Calculated properties

We ran HSE06 on scandium indium aluminum nitride (Sc2InAl3N6) in P-3m1 (-0.8% biaxial strain in the (0001) plane) and found that its computed min. direct gap is 3.182 eV, its strain energy is 2.530 meV atom⁻¹ and its mean in-plane stress σ_∥ (positive = tensile) is -4.819 GPa.
We ran r²SCAN on the Pt-Nb-V compound Pt4NbV3 in I4/mmm and found that its lowest zone-center optical phonon frequency (negative if imaginary) is 70.20 1/cm.
We ran PBEsol on AgBO2 in C2/m and found that its CBM effective mass is 0.72 m0.
When the Co-Ni-Pt-Ga compound Co4NiPtGa6 in I4/mmm (at 15 GPa) is calculated with r²SCAN, the mean density of states in a window of roughly ±0.4 eV centred on E_F is 0.341 states/eV per atom.